the Ti adatom on Al-terminated L10 TiAl(001), ideal cut, lowest-energy termination
functional: RPBE
remark: not checked against measurements; its lowest form is Ti on Al's site plus Al adatom; uses lower magnetic states in which it wasn't relaxed
E_f,eff (300 °C, stoichiometric bulk reference): 0.49 eV

non-crystalline In–Ga–Zn oxide with [In]:[Ga]:[Zn] = 1:3:2, O atom (bonded to 2 In and 1 Ga; 2.90 Å from the defect) at interstitial H (charge -1; as a hydroxyl; nearest metals Ga at 2.4 Å, In at 2.7 Å, In at 2.8 Å, Ga at 3.1 Å and Zn at 3.4 Å)
functional: r2SCAN
remark: such values missed their lab check; a learned potential made the glass; metals trap two of the electrons, and in HSE06 such forms are almost never as stable as charge +1
C_Q(¹⁷O): 5.47 MHz
quadrupolar asymmetry parameter η_Q: 0.15

reaction CHNH* → HCN* + H* on Si-terminated ZrSi2(021) (axes c < a < b)
functional: harmonic transition-state theory on r²SCAN+rVV10//rev-vdW-DF2
remark: the same calculation in rev-vdW-DF2 missed its lab check on barriers
log10 of the rate constant of the forward reaction in s⁻¹ at 200 °C: 1.7
log10 of the rate constant of the forward reaction in s⁻¹ at 300 °C: 3.6
log10 of the rate constant of the forward reaction in s⁻¹ at 400 °C: 5.0
log10 k_b (s⁻¹ per site, unit coverages) at 300 °C: 1.6

MeNH2 adsorbed on Si(100)-(2×1), with one H on each dimer atom, coverage 0.85 per nm², intact
functional: HSE06-D3//r²SCAN+rVV10
remark: not checked against measurements
E_slab+ads − E_slab − E_ads,free: -0.29 eV

the gas-phase dissociative ionization e⁻ + PdBr2 → PdBr⁺ + Br + 2 e⁻
functional: r²SCAN-D4//ωB97X-D3(BJ)
remark: not checked against measurements; includes a large, rough spin-orbit shift
0 K thermochemical limit for the reaction: 11.32 eV

La adatom on LaSi₂(101) (ThSi₂-type, Si-terminated), unreconstructed surface
functional: r²SCAN + transition-state theory with r²SCAN vibrations
remark: this method missed its lab check on pure metals' adatoms; its lowest form is Si vacancy plus Si adatom plus La adatom; a lower path may exist; a lower form of the defect may exist; another, rearranged cut of this plane is lower; this ideal face wouldn't be stable in equilibrium
decimal logarithm of the defect diffusivity in cm²/s for surface migration across [010] at 300 °C: -23.0

gas-phase reaction Si(CH3)3(OCH3) + Si(OH)(NH2)3 → Si(CH3)3(OSi(NH2)3) + CH3OH, second reactant: a molecular model of a silanol on nitride; surface modeled: silicon nitride
functional: r²SCAN-D4//ωB97X-D3(BJ)
remark: not checked against measurements
enthalpy of the singlet transition state relative to the separated reactants at 298 K: 99.7 kJ/mol

the aqueous equilibrium [Al(H3SiO4)(H2O)5]²⁺ + H3SiO4⁻ ⇌ [Al(H3SiO4)2(H2O)4]⁺ + H2O, ligand, in any protonation state: silicate
functional: r²SCAN-D4/SMD//B3LYP-D4 with 12 explicit outer waters
remark: the same calculation in ωB97M-V/SMD missed its lab check; the method's mean absolute error on like measurements is 1.9 log units
common logarithm of the equilibrium binding constant at 25 °C: 3.5

gas-phase dissociative ionization e⁻ + TiEtCl → TiEt⁺ (rearranged) + Cl + 2 e⁻
functional: B2GP-PLYP-D3(BJ)//ωB97X-D3(BJ)
remark: not checked against measurements
0 K thermochemical limit for the reaction: 11.00 eV

gas-phase dissociative ionization e⁻ + Ge(OH)(dmap) → Ge(OH)⁺ + dmap + 2 e⁻, dmap: 1-dimethylamino-2-propoxo
functional: PBE0-D3(BJ)//ωB97X-D3(BJ)
remark: not checked against measurements
0 K thermochemical limit for the reaction: 11.15 eV

clean (110) surface of RuAl, Si atom (bonded to 2 Cl, and to 2 Ru of the surface) of intact adsorbed SiCl2, adsorption density 1.00 nm⁻²
functional: r²SCAN+rVV10
remark: at best metastable, as a reacted form is lower
bond distance R(Si–Cl): 2.10 Å
Si–Ru(surf) bond length: 2.35 Å
height h above the top non-H atom of the adsorbate-free slab: 1.8 Å

isolated neutral C–Cl diatomic system, lowest-energy state found, separate α and β spatial orbitals
functional: scalar-relativistic r²SCAN
excess of α over β electrons at an interatomic distance of 0.8 Å: 1
excess of α over β electrons at an interatomic distance of 0.9 Å: 1
excess of α over β electrons at an interatomic distance of 1 Å: 1
excess of α over β electrons at an interatomic distance of 1.1 Å: 1
excess of α over β electrons at an interatomic distance of 1.2 Å: 1
excess of α over β electrons at an interatomic distance of 1.3 Å: 1

non-crystalline In–Ga–Zn oxide with [In]:[Ga]:[Zn] = 2:1:1, O atom (bonded to 2 In and 1 Ga; 3.67 Å from the defect) at interstitial H (charge +1; as a hydroxyl; nearest metals In at 2.6 Å, In at 2.8 Å, In at 2.8 Å, In at 3.0 Å and Ga at 3.1 Å)
functional: HSE06 on r²SCAN geometries
remark: such values missed their lab check; a learned potential made the glass
C_Q(¹⁷O): 4.56 MHz

the gas-phase dissociative electron attachment e⁻ + AlCl(OH)2 → AlCl(OH) + OH⁻
functional: PBE0-D3(BJ)//ωB97X-D3(BJ)
remark: not checked against measurements
0 K thermochemical limit for the reaction: 3.64 eV

added chlorine atom in amorphous Ru₅₀Ta₅₀, in one cell, at the most stable site, with nearby atoms Ru 2.37, Ru 2.48, Ta 2.48, Ru 2.51, Ta 2.62, Ta 2.70 Å away, without zero-point energy
functional: r2SCAN
remark: not checked against measurements; a site's energy may be too low, if the glass itself settled; a learned potential made the glass
incorporation energy per atom at the most stable site (Cl₂ gas reference): 0.65 eV

the gas-phase reaction Co(nacnac)2 → Co(nacnac) + nacnac, nacnac: N,N'-dimethyl-2,4-pentanediiminato
functional: PBE0-D3(BJ)
remark: not checked against measurements
BDE_298: 428.5 kJ/mol
reaction entropy change at 298 K, 1 bar: 221 J/(mol K)

the gas-phase ligand exchange SiH2Cl2 + Al(CH3)3 → SiHCl2CH3 + AlH(CH3)2
functional: ωB97M-V//ωB97X-D3(BJ)
Eckart tunneling correction factor for the highest transition state at 100 °C: 1
Eckart tunneling correction factor for the highest transition state at 200 °C: 1
Eckart tunneling correction factor for the highest transition state at 300 °C: 1
Eckart tunneling correction factor for the highest transition state at 400 °C: 1

isolated neutral Sb–Re diatomic system, lowest state identified, atoms colliding head-on, vs. initial relative kinetic energy
functional: scalar-relativistic CCSD(T)
remark: not checked against measurements; lacks spin-orbit coupling, which matters here
minimum interatomic separation R_min in a collision at 1 eV: 2.018 Å
minimum interatomic separation R_min in a collision at 3 eV: 1.927 Å
minimum interatomic separation R_min in a collision at 10 eV: 1.760 Å
minimum interatomic separation R_min in a collision at 30 eV: 1.545 Å
minimum interatomic separation R_min in a collision at 100 eV: 1.255 Å

Si-terminated hexagonal MoSi₂(101̄1) covered with atomic hydrogen, 1.07 nm² surface supercell
functional: rev-vdW-DF2
remark: lies above a mixture of thinner and denser layers in rev-vdW-DF2
Φ at 9.4 adsorbates per nm²: 4.72 eV
Bader net charge per adsorbed species (mean) at 9.4/nm²: -0.58 e

(110) surface of niobium carrying 3.3 F per nm² on the terrace, etch step *NbOF + *F → NbOF2(g) (the Nb is an adatom, and takes F from the terrace), surface unit cell of 1.23 nm²
functional: rev-vdW-DF2//r²SCAN+rVV10
remark: not checked against measurements; the open-shell product is less sure
ΔE to the separated products: 4.41 eV

non-crystalline In–Ga–Zn oxide with [In]:[Ga]:[Zn] = 4:1:1, O atom (neighbours Ga at 1.82 Å (which has 3 O), In at 2.15 Å (5 O), In at 2.24 Å (6 O), In at 2.37 Å (6 O); 4.18 Å from the defect) at an O vacancy holding one H (charge 0; as H on metal; the missing O was bonded to 3 In and 1 Ga; nearest metals In at 2.1 Å, In at 2.4 Å, Ga at 2.6 Å, In at 3.0 Å and In at 3.0 Å)
functional: HSE06 on r²SCAN geometries
remark: not checked against measurements; a learned potential made the glass; this form is never the stable one in HSE06
¹⁷O isotropic hyperfine coupling constant: -27.9 MHz
principal ¹⁷O HFCC (smallest in magnitude): -17.5 MHz
intermediate-magnitude principal value of the ¹⁷O hyperfine tensor: -17.9 MHz
¹⁷O HFC tensor principal value of greatest magnitude: -48.5 MHz

the reaction SiBr2I* → SiBr2* + I* on Si-terminated NbSi2(10-12)
functional: rev-vdW-DF2
remark: this method missed its lab check
forward activation barrier from the adsorbed reactant: 0.07 eV

cyclo[CH(SiH2)CHCHCHCH] adsorbed on Ni/Si-terminated NiSi(111)
functional: r²SCAN+rVV10//rev-vdW-DF2
remark: the same calculation in rev-vdW-DF2 missed its lab check
formation energy E_f with respect to gaseous SiH₄, CH₄ and H₂: 4.35 eV

amorphous InGaZnO4, O atom (bonded to 2 In and 1 Ga; 3.66 Å from the defect) at an O vacancy (charge +2; the missing O was bonded to 1 In, 1 Ga and 1 Zn; nearest metals In at 1.7 Å, Zn at 2.1 Å, Zn at 3.0 Å, Ga at 3.1 Å and Ga at 3.4 Å)
functional: r2SCAN
remark: such values missed their lab check; a learned potential made the glass; includes a lasting rearrangement of the glass
C_Q(¹⁷O): 5.45 MHz
quadrupolar asymmetry parameter η_Q: 0.85

first transition state in the aqueous cleavage of the Sn-O bond of Sn(OH)3-OSn(OH)2CH3 (a cluster model of a tin-oxo resist) by HF with H3O⁺, 3 further explicit waters, etchant at 1 mol/L, its parts already together, a path on which the metal first binds the new group; at this point: Sn-F forms
functional: ωB97M-V/SMD//B3LYP-D4
Sn-O Wiberg bond order (bond to the leaving group): 0.71
intrinsic atomic orbital partial charge on the central tin atom: 1.98 e
IAO charge on the leaving O: -1.02 e
bond order (Wiberg) of the nascent Sn–F bond: 0.05

SiF₃ on W(110)
functional: rev-vdW-DF2
Bader net charge Q_ads: -0.57 e
adsorption-induced work function change at a coverage of one adsorbate per 1.14 nm²: 0.33 eV
upper end of the adsorbate's harmonic vibrational spectrum: 865 cm⁻¹

clean CoSi₂(111) with the surface stacking sequence Si/Co/Si, surface Co atom (bonded to 7 Si, and to Si of the adsorbate; 0.4 Å below the adsorbate-free surface's top heavy atom) beside reacted SiF4 (split into F3Si (on Co) and F (on Si)), adsorption density 0.91 nm⁻²
functional: r²SCAN ΔSCF on r²SCAN+rVV10 geometries
remark: its lab check passed, but had no case like this; its calibration, in a metal, may not carry over; other products may be lower
cobalt 2p3/2 electron binding energy below the Fermi level after calibration against a single experimental peak: 778.68 eV

Si-N cleavage reaction in silicon nitride wet etching by aqueous NH₂O⁻ (model cluster Si(NH₂)₂(OH)-NHSiH₃), 3 extra explicit H2O, [etchant] = 1 M, associative pathway
functional: PBE0-D3(BJ)/SMD//B3LYP-D4
remark: this method missed its lab check; ωB97M-V's Si-N barriers are far below those from measured etch rates
Gibbs free energy barrier at 25 °C (largest rise from the reactants or any preceding minimum): 65.4 kJ/mol
log10 of the per-bond transition state theory rate in s⁻¹ at 25 °C in 1 M etchant: 1.3

densified SiO₂ glass, one H2 molecule, most stable location in one simulation box, center-to-nearest-atom distance in undisturbed glass: 2.7 Å, shortest contact: H···O 2.47 Å
functional: r²SCAN+rVV10
remark: not checked against measurements; the glass is a bond-switching model
E_sol (vs. free gas, < 0 if bound): -0.10 eV
zero-point energy correction to the solution energy: 0.08 eV

wurtzite InN (P63mc), interstitial Ta
functional: HSE06
remark: a lower state may be missing; a further charge may be stable; this method missed its lab check
lowest stable charge state: 0.00 e

gas-phase reaction CH3CH2SH + SiH(OSiH3)3 → H2 + Si(OSiH3)3(SCH2CH3), second reactant: a molecular model of a hydride; surface modeled: silica
functional: transition-state theory with Eckart tunneling on PBE0-D3(BJ)//ωB97X-D3(BJ)
remark: not checked against measurements
log10 k at 100 °C (high-pressure limit, k in cm³ molecule⁻¹ s⁻¹): -39.2
log10 k at 200 °C (high-pressure limit, k in cm³ molecule⁻¹ s⁻¹): -34.4
log10 k at 300 °C (high-pressure limit, k in cm³ molecule⁻¹ s⁻¹): -31.2
log10 k at 400 °C (high-pressure limit, k in cm³ molecule⁻¹ s⁻¹): -28.9

reaction TiCpCl3* + H* → TiCl3* + CpH* on Si-terminated C49-TiSi2(021) (axes a < c < b)
functional: RPBE//rev-vdW-DF2
remark: only an estimate, as no saddle converged
activation barrier from reactants adsorbed at infinite separation: 1.51 eV